Computed values

## GeSi2 [P3m1], +1.2% uniaxial strain along [0001]
MS1 results
E_strained − E_unstrained: 1.997 meV/atom
uniaxial stress (tension positive): 2.538 GPa

## MgCdTe2 [P-4m2], -1.2% biaxial strain in the (001) plane
PET-OMAD-S+D3(BJ) (machine-learned potential) results
E_strained − E_unstrained: 0.822 meV/atom
mean in-plane stress (negative in compression): -0.349 GPa

## chalcopyrite BeSiN2 [I-42d], +0.75% biaxial strain in the (100) plane
PET-OMat-S (machine-learned potential) results
E_strained − E_unstrained: 1.199 meV/atom
mean in-plane stress (negative in compression): 3.006 GPa

## RbScO2 [P6_3/mmc], [1-100] axis strained uniaxially by +2%
DFT-PBEsol results
E_strained − E_unstrained: 3.396 meV/atom
uniaxial stress (tension positive): 3.760 GPa